DFT results

RPBE//rev-vdW-DF2 predicts that the reaction Al(CH3CH(CH2)CH3)(iPr-amd)* → Al(CH3CH(CH2)CH3)* + iPr-amd* on Al-terminated θ-CuAl2(001) (iPr-amd: N,N'-diisopropylacetamidinate) (remark: this method puts whole depositions too far uphill) has a reaction energy E_rxn, non-interacting separate adsorbates of -0.58 eV.
rev-vdW-DF2 predicts that the reaction Ir(C2H4)2(Cp)* → Ir(cyclo[CCHCHCHCH])(C2H4)2* + H* on Al/Ir-terminated IrAl(110) (remark: this method puts whole depositions too far uphill) has a reaction energy E_rxn, non-interacting separate adsorbates of -2.01 eV.
HSE06-D3(BJ)//r2SCAN+rVV10 gives the reaction SiCl2(g) → SiCl2* (addition to dangling bonds; the Si atom bridges the two sites) at the two atoms of one dimer (bare Ge and bare Ge) on otherwise H-covered Si(001)-2×1 (2.36 nm² cell) (remark: not checked against measurements) an energy change on going from the separated reactants to the product of -2.50 eV.
r2SCAN+rVV10 gives the reaction acetone → C3H6O* (in which the surface's O-Si bond parts) on amorphous SiO2 surface with an OH density of 4.1 nm⁻² (surface cell area 1.45 nm²) (remark: not checked against measurements; one patch of a glass that a learned potential made; the slab has a lower form) a reaction energy before product desorption, relative to the separated reactants of -1.30 eV.
ωB97M-V//r2SCAN+rVV10 predicts that the reaction PH3 → PH2* + H* (with the H going to the surface's O) on amorphous HfO2 surface with an OH density of 6.7 nm⁻² (surface cell area 1.19 nm²) (remark: not checked against measurements; one patch of a glass that a learned potential made; other bonds change too) has a ΔE_rxn (separated reactants → adsorbed products, surface annealed) of 0.04 eV.
rev-vdW-DF2 on r2SCAN+rVV10 geometries gives the reaction Si-C + CH3OH → Si-OCH3 + H-C of one molecule with one Si-C bond in amorphous hydrogenated silicon carbonitride (a-SiCN:H) containing 39 at.% hydrogen (Si36N22C28H54 model) (search over bonds of this kind, lowest result) (remark: the same calculation in r2SCAN+rVV10 missed its lab check on reaction energies; the glass is a bond-switching model) an energy of the product minus that of the free molecule plus the empty glass of -2.06 eV.
rev-vdW-DF2 gives the reaction HCOOH* → HCOO* + H* on Cu(111) (remark: not checked against measurements) a reaction energy E_rxn, non-interacting separate adsorbates of -0.37 eV.
RPBE//rev-vdW-DF2 predicts that the reaction N(CH3)2* → CH3NCH2* + H* on Si-terminated tetragonal MoSi2(112) precovered with 1.6 N(CH3)2 per nm² (1.24 nm² cell) (remark: not checked against measurements) has a reaction energy E_rxn, non-interacting separate adsorbates of 0.36 eV.
optB88-vdW//rev-vdW-DF2 gives the reaction SiClI(a) → SiCl(a) + I(a) on IrSi(011), Si termination, b < a < c axis convention (remark: not checked against measurements) a reaction energy E_rxn, non-interacting separate adsorbates of 0.08 eV.
rev-vdW-DF2 on r2SCAN+rVV10 geometries predicts that the reaction Si-O + H2 → Si-H + H-O of one molecule with one Si-O bond in OSG (SiCOH) with a Si-CH2-Si to Si-O-Si ratio of 1:3 (Si32C16O48H32 cell) (one representative site, d(Si–O) = 1.63 Å, ∠Si–O–Si = 128°, attacked Si bound to 4 O, leaving O to 2 Si) (remark: the same calculation in r2SCAN+rVV10 missed its lab check on reaction energies; the glass is a bond-switching model) has an energy of the product minus that of the free molecule plus the empty glass of 1.80 eV.
optB88-vdW//rev-vdW-DF2 gives the surface reaction Al(CH3)3Br(ads) + ScBr2(ads) → Al(CH3)2Br(ads) + Sc(CH3)Br2(ads) on Al/Sc-terminated Al3Sc(111) (remark: this method puts whole depositions too far uphill; an adsorbate has partly split) a reaction energy E_rxn, non-interacting separate adsorbates of -0.61 eV.
r2SCAN+rVV10//rev-vdW-DF2 gives the reaction RuO(MeCp)* → Ru(MeCp)* + O* on Ru(0001) (remark: this method puts whole depositions too far uphill) a reaction energy E_rxn, non-interacting separate adsorbates of -0.69 eV.
optB88-vdW//r2SCAN+rVV10 predicts that the reaction MoOF4 → MoOF3* + F* on w-CoO(0001) with a bridging OH density of 5.7 × 10¹⁴ cm⁻² (Co native oxide model) (surface cell area 1.40 nm²) (remark: not checked against measurements; other bonds change too; this method nearly closes the oxide's gap) has a reaction energy before product desorption, relative to the separated reactants of -2.59 eV.
RPBE//rev-vdW-DF2 gives the reaction Mo((CH3)3CN)2(N(CH3)2)2* → Mo((CH3)3CN)2(N(CH3)2)* + N(CH3)2* on Mo(321) (remark: this method puts whole depositions too far uphill) a reaction energy E_rxn, non-interacting separate adsorbates of -2.69 eV.
rev-vdW-DF2 on r2SCAN+rVV10 geometries gives the reaction Al-O + H2 → Al-H + H-O of one molecule with one Al-O bond in amorphous Al2O3 (mean over 3 typical bonds) (remark: the same calculation in r2SCAN+rVV10 missed its lab check on reaction energies; a learned potential made the glass; the search is unsure in glasses with a metal; many such bonds gave no path; at some sites the attacked bond doesn't fully break) an energy of the product minus that of the free molecule plus the empty glass of 1.85 eV.
rev-vdW-DF2//r2SCAN+rVV10 predicts that the reaction hexyne → C6H10* (in which its C bonds to the surface's N; hexyne = 3-hexyne) on bare TiN(100) surface (surface cell area 1.16 nm²) (remark: not checked against measurements) has a reaction energy before product desorption, relative to the separated reactants of -0.67 eV.